Calculated properties

Formula	System	Functional	Remark	Shortest adsorbate-to-substrate Nb–Si bond distance [Å]	Shortest adsorbate-to-substrate C–Si bond distance [Å]	d_max(Nb-C) within the adsorbate [Å]	Length of the longest C-C bond within the adsorbed species [Å]
Nb(cyclo[CCHCHCHCH]) adsorbed on Si-terminated NbSi2(10-12) precovered with 15.6 Si per nm²	1.53 nm² cell	rev-vdW-DF2	the surface itself rearranges; the layer rearranges into a lower form than its reference; the layer has a lower arrangement that the search missed; the layer is metastable	2.54	1.88	2.45	1.45